DFT results

With HISS, we obtain for a Fe_Hf center in monoclinic HfO2 (overall spin moment 4 μB when the defect charge is 0, 5 μB when it is -1) (remark: the spin is unsure; this method missed its lab check) a (0/-1) CTL above the VBM of 0.86 eV and a (0/-1) CTL below the CBM of 5.71 eV.
With DD-RSH-CAM, we obtain for a Pd_Si center in Si-I (remark: less sure for a partly filled d or f shell) a (0/-1) CTL above the VBM of 0.89 eV and a (0/-1) CTL below the CBM of 0.20 eV. Experiment gives Si (Fd-3m) a defect level above the valence band of 0.34 eV (for Pd, acceptor) and a defect level below the conduction band of 0.22 eV (single crystal, for Pd, acceptor, substitutional).
Calculations on a Zr_C center in 4H-SiC in P6_3mc, #186 (substitutional site 2a, coordination number 4 with Si ligands, mean bond length at the site 1.89 Å) with hybrid DFT (HSE06) (remark: less sure for a partly filled d or f shell; the host's gap may be too narrow) yield a (+3/+2) CTL above the VBM of 0.84 eV, a (+3/+2) CTL below the CBM of 2.30 eV, a (+2/+1) CTL above the VBM of 1.64 eV, a (+2/+1) CTL below the CBM of 1.50 eV, a (+1/0) CTL above the VBM of 2.42 eV and a (+1/0) CTL below the CBM of 0.72 eV.
With DD-RSH-CAM, we obtain for an Al_Ga center in α-Ga2O3 in R-3c, #167 (remark: a charge may not be stable; the host's gap may be too wide) a (+1/0) CTL above the VBM of 1.44 eV and a (+1/0) CTL below the CBM of 4.46 eV.
Calculations on Ge on N's site in wurtzite AlN in P63mc (net spin 2 μB at charge +1 and 1 μB at charge 0) with DFT (r2SCAN) (remark: this method missed its lab check) yield a (+1/0) CTL above the VBM of 1.78 eV and a (+1/0) CTL below the CBM of 3.12 eV.
With hybrid DFT (HSE06), we obtain for a Va_Al center in theta-Al2O3 in C2/m, #12 (most stable geometry for each charge state) (remark: not checked against measurements) a (-1/-2) CTL above the VBM of 1.85 eV, a pressure derivative of the (-1/-2) level position above the valence-band maximum of 7 meV/GPa and a pressure coefficient of EC − ε(-1/-2) of 39 meV/GPa.
Calculations on substitutional defect Nb_W in an unsupported 2H-WS2 sheet one monolayer thick with r2SCAN+rVV10 + SOC (remark: a carrier spreads over the cell; such values missed their lab check) yield a (0/-1) CTL above the VBM of 0.43 eV, a (0/-1) CTL below the CBM of 1.28 eV and a (0/-1) charge transition level relative to the vacuum level of -5.29 eV.
With DD-r2SCAN, we obtain for O_i-H_i in beta-Si3N4 (total magnetization (μB): 1 for q = 0, 0 for q = -1, metastable minimum for q = -1) (remark: one charge is never the lowest (negative U)) a (0/-1) CTL above the VBM of 1.90 eV and a (0/-1) CTL below the CBM of 5.05 eV.
With r2SCAN+rVV10 + SOC, we obtain for substitutional defect Sn_W in an unsupported 2H-WSe2 sheet one monolayer thick (remark: such values missed their lab check) a (+1/0) CTL above the VBM of -0.09 eV, a (+1/0) CTL below the CBM of 1.51 eV, a (+1/0) charge transition level relative to the vacuum level of -5.18 eV, a (0/-1) CTL above the VBM of 0.68 eV, a (0/-1) CTL below the CBM of 0.73 eV and a (0/-1) charge transition level relative to the vacuum level of -4.41 eV.
With DD-RSH-CAM, we obtain for a Ru_Li center in ferroelectric LiTaO3 in R3c, #161 (remark: less sure for a partly filled d or f shell; a charge may not be stable) a (+1/0) CTL above the VBM of 5.71 eV, a (+1/0) CTL below the CBM of 0.91 eV, a (0/-1) CTL above the VBM of 5.78 eV and a (0/-1) CTL below the CBM of 0.84 eV.
With DD-r2SCAN, we obtain for Li on Zr's site in monoclinic ZrO2 in P21/c (net spin 1 μB at charge -2 and 0 μB at charge -3) (remark: one charge is never the lowest (negative U)) a (-2/-3) CTL above the VBM of 1.76 eV and a (-2/-3) CTL below the CBM of 4.25 eV.
With DD-RSH-CAM, we obtain for a Cl_Se center in orthorhombic GeSe (remark: a charge may not be stable; this method missed its lab check) a (+1/-1) CTL above the VBM of 1.20 eV and a (+1/-1) CTL below the CBM of 0.09 eV.
Calculations on an adatom of O on free-standing monolayer SnS (puckered) with r2SCAN+rVV10 + SOC (remark: an unsure charge correction; such values missed their lab check) yield a (+2/0) CTL above the VBM of -0.18 eV, a (+2/0) CTL below the CBM of 1.96 eV, a (+2/0) charge transition level relative to the vacuum level of -5.14 eV, a (0/-2) CTL above the VBM of 1.35 eV, a (0/-2) CTL below the CBM of 0.44 eV and a (0/-2) charge transition level relative to the vacuum level of -3.61 eV.
Calculations on nickel adatom on a single layer of InSe in vacuum, with no substrate with r2SCAN+rVV10 + SOC (remark: such values missed their lab check) yield a (+2/+1) CTL above the VBM of -0.87 eV, a (+2/+1) CTL below the CBM of 2.92 eV and a (+2/+1) charge transition level relative to the vacuum level of -7.11 eV.
Calculations on Cl on P's site in free-standing monolayer phosphorene with r2SCAN+rVV10 + SOC (remark: such values missed their lab check) yield a (0/-1) CTL above the VBM of 1.29 eV, a (0/-1) CTL below the CBM of -0.26 eV and a (0/-1) charge transition level relative to the vacuum level of -3.90 eV.
Calculations on Au on Zn's site in ZnTe in F-43m with r2SCAN+rVV10 with HSE06 band edges (remark: spin-orbit coupling matters here, and is left out; less sure for a partly filled d or f shell; this method missed its lab check) yield a (0/-1) CTL above the VBM of 0.32 eV and a (0/-1) CTL below the CBM of 2.01 eV. Measurements on ZnTe (F-43m) find a defect level above the valence band of 277 meV (for Au, acceptor).
With hybrid DFT (HSE06), we obtain for Ti on Mo's site in 2H-MoTe2 in P63/mmc (remark: less sure for a partly filled d or f shell; this method missed its lab check) a (0/-1) CTL above the VBM of 0.35 eV, a (0/-1) CTL below the CBM of 0.86 eV, a (-1/-2) CTL above the VBM of 0.73 eV and a (-1/-2) CTL below the CBM of 0.48 eV.
Calculations on substitutional N on the O site in amorphous Ga-Zn-O (Ga:Zn = 2:1) (O site, defect-free cell: d(O–Ga) = 1.94, 2.13 Å, d(O–Zn) = 1.97, 1.98 Å) with hybrid DFT (HSE06) (remark: a learned potential made the glass; not checked against measurements, and a related check on crystals missed; one site in one model) yield a (+1/-1) CTL above the VBM of 1.17 eV.
With dielectric-dependent range-separated hybrid r2SCAN, we obtain for substitutional defect Pt_S in an unsupported 2H-MoS2 sheet one monolayer thick (remark: a charge is only barely stable; such values missed their lab check) a (+1/0) CTL above the VBM of 0.08 eV, a (+1/0) CTL below the CBM of 2.68 eV and a (+1/0) charge transition level relative to the vacuum level of -6.58 eV.
With DFT (r2SCAN), we obtain for amorphous indium zinc oxide (In:Zn = 5:1 in atomic ratio) with interstitial oxygen (where, in charge state 0, a peroxide bond joins an O lying 2.26 and 2.33 Å from two In atoms to an O lying 2.06 Å from Zn and 2.29 and 2.36 Å from two In atoms) (remark: a learned potential made the glass; not checked against measurements, and a related check on crystals missed; one site in one model) a (0/-2) CTL above the VBM of 0.45 eV.
With DFT (r2SCAN), we obtain for Va_N-Li_Ga in wurtzite GaN (total magnetization (μB): 1 for q = 0, 0 for q = -1, metastable minimum for q = -1) (remark: one charge is never the lowest (negative U); this method missed its lab check) a (0/-1) CTL above the VBM of 0.68 eV and a (0/-1) CTL below the CBM of 1.69 eV.
With DD-RSH-CAM, we obtain for a Sb_Zr center in triclinic hafnium zirconium oxide (HfZrO4) in P-1, #2 (atomically ordered alloy) (remark: this method missed its lab check) a (+1/-1) CTL above the VBM of 3.92 eV and a (+1/-1) CTL below the CBM of 2.59 eV.
With rev-vdW-DF2, we obtain for B-site N substitutional in a freestanding hexagonal BN sheet (remark: such values missed their lab check) a (+1/0) CTL above the VBM of 0.51 eV, a (+1/0) charge transition level relative to the vacuum level of -5.47 eV, a (0/-1) CTL above the VBM of 4.74 eV and a (0/-1) charge transition level relative to the vacuum level of -1.23 eV.
With hybrid DFT (HSE06), we obtain for a Cl_i center in rutile TiO2 in P4_2/mnm, #136 (remark: a lower state may be missing; the guest may have taken a host atom's site; the host's gap is unsure; this method missed its lab check) a (+1/-1) CTL above the VBM of 1.94 eV and a (+1/-1) CTL below the CBM of 1.47 eV.
With DD-RSH-CAM, we obtain for Pt on Ge's site in GeSi3 in P-4m2 (an ordered alloy) (remark: spin-orbit coupling matters here, and is left out; less sure for a partly filled d or f shell; this method missed its lab check) a (+1/0) CTL above the VBM of 0.15 eV and a (+1/0) CTL below the CBM of 0.75 eV.
Calculations on interstitial Si in rhombohedral YOF in R-3m with r2SCAN with HSE06 band edges (remark: a lower state may be missing; the host's gap may be too narrow; the carriers probably lie mostly on the host's atoms) yield a (0/-2) CTL above the VBM of 4.99 eV and a (0/-2) CTL below the CBM of 1.65 eV.
Calculations on a Zn_Sb center in antimonselite (Sb2Se3) (Wyckoff position 4c, coordinated by 6 Se at an average distance of 2.95 Å) with hybrid DFT (HSE06) (remark: not checked against measurements) yield a (+1/-1) CTL above the VBM of 0.43 eV and a (+1/-1) CTL below the CBM of 1.03 eV.
Calculations on an adatom of Si on free-standing monolayer 2H-MoSe2 with hybrid DFT (HSE06) (remark: the defect holds the carrier little better than the perfect sheet does; the same atoms are lower as another defect; such values missed their lab check) yield a (0/-1) CTL above the VBM of 2.20 eV, a (0/-1) CTL below the CBM of -0.22 eV and a (0/-1) charge transition level relative to the vacuum level of -3.53 eV.
Calculations on Va_O-Va_Ga in monoclinic indium gallium zinc oxide (InGaZnO4) in P2/m, #10 (cation-ordered structure, lowest-energy configuration for each charge state) with hybrid DFT (HSE06) (remark: not checked against measurements) yield a (0/-1) CTL above the VBM of 1.15 eV, a pressure derivative of the (0/-1) level position above the valence-band maximum of -4 meV/GPa and a pressure coefficient of EC − ε(0/-1) of 27 meV/GPa.